{"formula": "GaNbO4", "sg": "I41md", "xc": "DFT-PBEsol", "elastic constant C13 [GPa]": 156.4, "elastic constant C33 [GPa]": 393.0, "elastic constant C44 [GPa]": 73.59, "Poisson's ratio (Hill average)": 0.322, "longitudinal speed of sound in a polycrystal [km/s]": 7.523, "transverse speed of sound in a polycrystal [km/s]": 3.858}
{"formula": "tetragonal Na2MgSnSe4", "sg": "#82", "xc": "DFT (r2SCAN)", "elastic constant C13 [GPa]": 24.03, "elastic constant C33 [GPa]": 20.03, "elastic constant C44 [GPa]": 14.15, "Poisson's ratio (Hill average)": 0.360, "longitudinal speed of sound in a polycrystal [km/s]": 3.061, "transverse speed of sound in a polycrystal [km/s]": 1.431}
{"formula": "tetragonal Ga7N2P5", "sg": "#119", "xc": "DFT-PBEsol", "elastic constant C13 [GPa]": 74.50, "elastic constant C33 [GPa]": 147.8, "elastic constant C44 [GPa]": 73.02, "Poisson's ratio (Hill average)": 0.258, "Vickers hardness (empirical estimate) [GPa]": 8.917}
{"formula": "tetragonal MnFe6PtNi2", "sg": "#99", "xc": "DFT-PBEsol", "remark": "doubtful: it relaxed to a cell whose proportions differ from the given one's by over 8%", "elastic constant C13 [GPa]": 145.5, "elastic constant C33 [GPa]": 274.3, "elastic constant C44 [GPa]": 78.79, "largest spin moment on one atom [μB]": 2.638, "Poisson's ratio (Hill average)": 0.328}
{"formula": "tetragonal MnCo4Ge6", "sg": "#121", "xc": "DFT-PBEsol", "elastic constant C13 [GPa]": 98.46, "elastic constant C33 [GPa]": 259.3, "elastic constant C44 [GPa]": 84.03, "largest spin moment on one atom [μB]": 3.974, "Poisson's ratio (Hill average)": 0.284, "longitudinal speed of sound in a polycrystal [km/s]": 5.681}
{"formula": "tetragonal RhCo2", "sg": "#129", "xc": "DFT-PBEsol", "elastic constant C13 [GPa]": 202.4, "elastic constant C33 [GPa]": 311.6, "elastic constant C44 [GPa]": 176.1, "largest spin moment on one atom [μB]": 1.700, "Poisson's ratio (Hill average)": 0.285, "longitudinal speed of sound in a polycrystal [km/s]": 6.231}
{"formula": "trigonal NaSrRhF6", "sg": "#149", "xc": "DFT-PBEsol", "elastic constant C13 [GPa]": 48.65, "elastic constant C33 [GPa]": 68.51, "elastic constant C44 [GPa]": 35.01, "Poisson's ratio (Hill average)": 0.338}
{"formula": "tetragonal Hf2ZrNi", "sg": "#123", "xc": "DFT-PBEsol", "elastic constant C13 [GPa]": 100.0, "elastic constant C33 [GPa]": 163.7, "elastic constant C44 [GPa]": 67.30, "Poisson's ratio (Hill average)": 0.312, "longitudinal speed of sound in a polycrystal [km/s]": 4.199, "transverse speed of sound in a polycrystal [km/s]": 2.196}
{"formula": "BeAg2GeS4", "sg": "I-4", "xc": "DFT-PBEsol", "elastic constant C13 [GPa]": 63.75, "elastic constant C33 [GPa]": 88.45, "elastic constant C44 [GPa]": 26.74, "Poisson's ratio (Hill average)": 0.357}
{"formula": "SrCa2Al", "sg": "P4/mmm", "xc": "DFT-PBEsol", "elastic constant C13 [GPa]": 17.13, "elastic constant C33 [GPa]": 31.96, "elastic constant C44 [GPa]": 15.89, "Poisson's ratio (Hill average)": 0.247, "longitudinal speed of sound in a polycrystal [km/s]": 4.155, "transverse speed of sound in a polycrystal [km/s]": 2.408}
{"formula": "rhombohedral B3N2As", "sg": "#155", "xc": "GFN1-xTB (tight binding)", "remark": "doubtful: it relaxed to a cell whose proportions differ from the given one's by over 8%", "elastic constant C13 [GPa]": 16.78, "elastic constant C33 [GPa]": 47.45, "elastic constant C44 [GPa]": 3.85, "Poisson's ratio (Hill average)": 0.270}
{"formula": "tetragonal ordered Sc0.2In0.8N", "sg": "#87", "xc": "DFT-PBEsol", "elastic constant C13 [GPa]": 129.4, "elastic constant C33 [GPa]": 282.8, "elastic constant C44 [GPa]": 125.0, "Poisson's ratio (Hill average)": 0.263, "longitudinal speed of sound in a polycrystal [km/s]": 6.461, "transverse speed of sound in a polycrystal [km/s]": 3.662}
{"formula": "trigonal Co6Pd", "sg": "#164", "xc": "DFT-PBEsol", "elastic constant C13 [GPa]": 134.8, "elastic constant C33 [GPa]": 425.5, "elastic constant C44 [GPa]": 93.51, "largest spin moment on one atom [μB]": 1.789, "Poisson's ratio (Hill average)": 0.300}
{"formula": "rhombohedral LaFAt2", "sg": "#160", "xc": "rVV10", "elastic constant C13 [GPa]": 11.52, "elastic constant C33 [GPa]": 35.77, "elastic constant C44 [GPa]": 7.55, "Poisson's ratio (Hill average)": 0.300}
{"formula": "trigonal LiGeBiTe3", "sg": "#156", "xc": "DFT-PBEsol", "elastic constant C13 [GPa]": 24.29, "elastic constant C33 [GPa]": 55.64, "elastic constant C44 [GPa]": 23.93, "Poisson's ratio (Hill average)": 0.249, "longitudinal speed of sound in a polycrystal [km/s]": 3.211, "transverse speed of sound in a polycrystal [km/s]": 1.857}
{"formula": "tetragonal LaNbMnGe2", "sg": "#119", "xc": "DFT-PBEsol", "elastic constant C13 [GPa]": 68.89, "elastic constant C33 [GPa]": 152.5, "elastic constant C44 [GPa]": 62.47, "largest spin moment on one atom [μB]": 2.665, "Poisson's ratio (Hill average)": 0.300}
{"formula": "tetragonal WRhPt", "sg": "#107", "xc": "DFT-PBEsol", "elastic constant C13 [GPa]": 216.9, "elastic constant C33 [GPa]": 462.1, "elastic constant C44 [GPa]": 157.8, "Poisson's ratio (Hill average)": 0.294, "longitudinal speed of sound in a polycrystal [km/s]": 5.139, "transverse speed of sound in a polycrystal [km/s]": 2.777}
{"formula": "rhombohedral ScInTe2", "sg": "#166", "xc": "DFT (r2SCAN)", "elastic constant C13 [GPa]": 21.18, "elastic constant C33 [GPa]": 55.63, "elastic constant C44 [GPa]": 28.81, "Poisson's ratio (Hill average)": 0.226, "longitudinal speed of sound in a polycrystal [km/s]": 3.402, "transverse speed of sound in a polycrystal [km/s]": 2.023}
{"formula": "Al2AsSb", "sg": "I-42d", "xc": "SOGGA11-X", "elastic constant C13 [GPa]": 47.70, "elastic constant C33 [GPa]": 104.4, "elastic constant C44 [GPa]": 51.93, "Poisson's ratio (Hill average)": 0.247, "Vickers hardness (empirical estimate) [GPa]": 6.132}
{"formula": "hexagonal Ir3Co11", "sg": "#187", "xc": "DFT-PBEsol", "elastic constant C13 [GPa]": 135.7, "elastic constant C33 [GPa]": 439.9, "elastic constant C44 [GPa]": 107.0, "largest spin moment on one atom [μB]": 1.678, "Poisson's ratio (Hill average)": 0.286}
{"formula": "KAlC2O6", "sg": "R-3", "xc": "DFT-PBEsol", "elastic constant C13 [GPa]": 37.75, "elastic constant C33 [GPa]": 59.57, "elastic constant C44 [GPa]": 20.73, "Poisson's ratio (Hill average)": 0.258}
{"formula": "tetragonal Nb2CrRu", "sg": "#123", "xc": "DFT-PBEsol", "elastic constant C13 [GPa]": 154.4, "elastic constant C33 [GPa]": 435.2, "elastic constant C44 [GPa]": 64.20, "Poisson's ratio (Hill average)": 0.337, "longitudinal speed of sound in a polycrystal [km/s]": 6.204, "transverse speed of sound in a polycrystal [km/s]": 3.076}
{"formula": "trigonal KLiPdCl6", "sg": "#149", "xc": "DFT-PBEsol", "elastic constant C13 [GPa]": 10.29, "elastic constant C33 [GPa]": 18.92, "elastic constant C44 [GPa]": 6.93, "Poisson's ratio (Hill average)": 0.307, "longitudinal speed of sound in a polycrystal [km/s]": 3.065, "transverse speed of sound in a polycrystal [km/s]": 1.616}
{"formula": "tetragonal K2CuO2", "sg": "#139", "xc": "DFT-PBEsol", "elastic constant C13 [GPa]": 20.89, "elastic constant C33 [GPa]": 87.74, "elastic constant C44 [GPa]": 12.30, "largest spin moment on one atom [μB]": 0.388, "Poisson's ratio (Hill average)": 0.298, "longitudinal speed of sound in a polycrystal [km/s]": 4.201}